Computed values

interstitial N at the (211) twin boundary in θ-CuAl2, 1.36 solute atoms per nm²; PBEsol + Landauer transport (remark: the same calculation in r2SCAN missed its lab check on pure metals' clean boundaries; may include another fault beside the boundary; may not be converged); excess specific resistance relative to the clean boundary 0.054 fΩ m²; RA 0.921 fΩ m²; average probability of electron reflection 47.6 %; area-normalized Landauer conductance 0.5168 ×10¹⁵ S/m²
Si substituting for Ru at the Σ3 (111)[1-10] symmetric tilt grain boundary in CsCl-type RuAl, 3.24 solute atoms per nm²; LAK + Landauer transport (remark: the same calculation in r2SCAN missed its lab check on pure metals' clean boundaries; may not be converged); excess specific resistance relative to the clean boundary 0.65 fΩ m²; RA 2.17 fΩ m²; average probability of electron reflection 75.1 %; area-normalized Landauer conductance 0.3454 ×10¹⁵ S/m²
Ru on the Sc site at the Σ5 (310)[001] symmetric tilt grain boundary of L1_2 Al3Sc, solute coverage 1.89 atoms/nm²; LAK + Landauer transport (remark: the same calculation in r2SCAN missed its lab check on pure metals' clean boundaries; may not be converged); excess specific resistance relative to the clean boundary 0.47 fΩ m²; RA 2.28 fΩ m²; average probability of electron reflection 56.8 %; area-normalized Landauer conductance 0.2493 ×10¹⁵ S/m²
N at the Σ9 symmetric tilt GB in bcc Mo with boundary plane (114) and tilt axis [1-10], interstitially segregated, 1.19 solute atoms per square nanometre; PBEsol + Landauer transport (remark: the same calculation in r2SCAN missed its lab check on pure metals' clean boundaries); excess specific resistance relative to the clean boundary 0.004 fΩ m²; RA 0.845 fΩ m²; average probability of electron reflection 51.8 %; area-normalized Landauer conductance 0.6124 ×10¹⁵ S/m²
F-decorated Σ5 (310)[001] symmetric tilt GB in face-centred cubic Cu, dopant on Cu site, 4.95 dopant atoms/nm²; r2SCAN + Landauer transport (remark: this method missed its lab check on pure metals' clean boundaries; the solute changed the boundary's structure); excess specific resistance relative to the clean boundary 0.584 fΩ m²; RA 0.737 fΩ m²; average probability of electron reflection 45.7 %; area-normalized Landauer conductance 0.6207 ×10¹⁵ S/m²
B in place of Si at the (101) twin boundary in C54-phase TiSi2, 1.24 solute atoms per nm², with a the shortest axis and c the longest; PBEsol + Landauer transport (remark: the same calculation in r2SCAN missed its lab check on pure metals' clean boundaries; may not be converged); excess specific resistance relative to the clean boundary -0.004 fΩ m²; RA 0.965 fΩ m²; average probability of electron reflection 38.3 %; area-normalized Landauer conductance 0.3966 ×10¹⁵ S/m²
Σ3 (112) symmetric tilt grain boundary about the [1-10] axis in CsCl-type NiAl, with Ti substituting for Al, solute coverage 2.49 atoms/nm²; r2SCAN + Landauer transport (remark: this method missed its lab check on pure metals' clean boundaries; may not be converged); excess specific resistance relative to the clean boundary 0.267 fΩ m²; RA 0.558 fΩ m²; average probability of electron reflection 36.9 %; area-normalized Landauer conductance 0.6610 ×10¹⁵ S/m²
hcp Ru asymmetric 86° GB (8 -9 1 5)/(4 -3 -1 -15) with interstitial C, rank 2 among 84 sites, lowest MLIP energy first, solute density 0.97 nm⁻²; PBEsol + Landauer transport (remark: the same calculation in r2SCAN missed its lab check on pure metals' clean boundaries); excess specific resistance relative to the clean boundary -0.003 fΩ m²; RA 0.813 fΩ m²; average probability that an electron coming from the (8 -9 1 5) grain is reflected 54.1 %; average probability that an electron coming from the (4 -3 -1 -15) grain is reflected 60.0 %; area-normalized Landauer conductance 0.7015 ×10¹⁵ S/m²
fcc Ir Σ3(111)[1-10] symmetric tilt GB (coherent twin) with Ti solute, dopant on Ir site, 5.21 dopant atoms/nm²; r2SCAN + Landauer transport (remark: this method missed its lab check on pure metals' clean boundaries; may not be converged); excess specific resistance relative to the clean boundary 0.272 fΩ m²; RA 0.369 fΩ m²; average probability of electron reflection 41.2 %; area-normalized Landauer conductance 1.115 ×10¹⁵ S/m²
copper incorporated on the molybdenum sublattice at the [1-10]-axis (112) symmetric tilt grain boundary of C11b-phase MoSi2, solute coverage 4.89 atoms/nm²; r2SCAN + Landauer transport (remark: this method missed its lab check on pure metals' clean boundaries; the functionals differ widely on the added resistance; may not be converged; sensitive to the cell, as the crystal has few channels); excess specific resistance relative to the clean boundary 15.7 fΩ m²; RA 30.5 fΩ m²; average probability of electron reflection 79.9 %; area-normalized Landauer conductance 0.02618 ×10¹⁵ S/m²
Cu-decorated Σ5 (210)[001] symmetric tilt GB in face-centred cubic Rh, dopant on Rh site, 6.19 dopant atoms/nm²; PBEsol + Landauer transport (remark: the same calculation in r2SCAN missed its lab check on pure metals' clean boundaries; may not be converged); excess specific resistance relative to the clean boundary 0.255 fΩ m²; RA 0.572 fΩ m²; average probability of electron reflection 57.3 %; area-normalized Landauer conductance 1.001 ×10¹⁵ S/m²
interstitial O at the asymmetric 61.9° grain boundary (1 -5 5)/(-7 -1 1) (Σ17) in fluorite CoSi2, site ranked 26 of 77 from the most stable by a learned potential, 0.99 solute atoms per nm²; PBEsol + Landauer transport (remark: the same calculation in r2SCAN missed its lab check on pure metals' clean boundaries; may depend on the cell's size; may not be converged); excess specific resistance relative to the clean boundary 0.050 fΩ m²; RA 2.91 fΩ m²; average probability that an electron coming from the (1 -5 5) grain is reflected 70.2 %; average probability that an electron coming from the (-7 -1 1) grain is reflected 70.0 %; area-normalized Landauer conductance 0.2405 ×10¹⁵ S/m²
interstitial O at the asymmetric 52.2° grain boundary (3 -4 0)/(2 -11 10) (Σ75) in bcc W, site ranked 1 of 117 from the most stable by a learned potential, 0.66 solute atoms per nm²; PBEsol + Landauer transport (remark: the same calculation in r2SCAN missed its lab check on pure metals' clean boundaries); excess specific resistance relative to the clean boundary 0.004 fΩ m²; RA 1.48 fΩ m²; average probability that an electron coming from the (3 -4 0) grain is reflected 56.6 %; average probability that an electron coming from the (2 -11 10) grain is reflected 57.2 %; area-normalized Landauer conductance 0.3846 ×10¹⁵ S/m²